Simulation summary

| crystal | system | functional | remark | NQCC C_Q for ¹⁷O [MHz] |
|---|---|---|---|---|
| a-InGaZnO₄ at a low density of 5.53 g/cm³ | O atom (bonded to 1 In and 2 Ga; 2.76 Å from the defect) (the lower in coupling of 2 such) at an O vacancy holding two H (charge +2; as one H on metal and a hydroxyl; the missing O was bonded to 2 In, 1 Ga and 1 Zn; nearest metals Ga at 1.7 Å, Zn at 2.0 Å, In at 2.6 Å, In at 2.9 Å and Ga at 3.1 Å) | LAK on r2SCAN geometries | such values missed their lab check; a learned potential made the glass | 5.13 |